Computed values

Formula & Space group & Case & Theory & Result \\
\hline
Li4Mg24Zn8Hf3O40 & #1 & - & DFT-r2SCAN & shear modulus G 93 GPa; Young's modulus 232 GPa \\
TiZnAl2 & #123 & - & DFT-r2SCAN & cell volume per atom 15.0 Å³/atom \\
BaTeO2F4 & #1 & - & DFT-r2SCAN & density 5.22 g/cm3; energy above the convex hull of competing phases 27 meV/atom; atomization energy per atom 4.19 eV atom⁻¹ \\
ZrAl2 & Cmmm & (310) surface & DFT-r2SCAN & surface energy γ 1.90 J/m² \\